Calculations on Fe5Sc (space group P6/mmm, no. 191) with r²SCAN (remark: doubtful) yield a unit-cell parameter c of 3.974 angstrom.
Calculations on Nb6Al2MgC3 (space group Cc, no. 9) with HSE06 (remark: doubtful: it includes the strain energy of another functional's geometry) yield an energy per atom referenced to the Cm-ordered phase with 67% unlike pairs of 0.055 meV/atom.
Calculations on C6H8N2O2 (space group P21/c) (+2% biaxial strain in the (010) plane) with HSE06+D3 yield a longest O–X distance (X = first-shell neighbor) of 1.286 angstrom and an out-of-plane strain normal to (010) of -0.519 %.
With r²SCAN, we obtain for layered NbLiO2 a CBM effective mass of 1.66 m0.
With MS-PBEl, we obtain for SnCd3Pb2Te6 (space group P3m1, no. 156) a theoretical bandgap of 0.00 eV.
Calculations on OsNaCsO4 (space group I-4, no. 82) (+2% uniaxial strain parallel to [001]) with PBEsol yield a theoretical bandgap of 1.10 eV.
With PBEsol+D3(BJ), we obtain for C15 Ir2Sc (space group Fd-3m, no. 227) (in the UIr2 lattice) an electronic DOS in a window of about ±0.2 eV centered on the Fermi energy of 0.732 states/eV per atom, a G_Hill of 105.1 GPa, a modulus of elasticity (Hill average) of 270.4 GPa, a C11 of 312.9 GPa, a C12 of 158.8 GPa and a C44 of 129.5 GPa.
Calculations on Pt2Lu2O7 (space group Fd-3m, no. 227) (under biaxial strain of -2.4% in the (111) plane) with mBJ yield a CBM effective mass of 1.30 m0.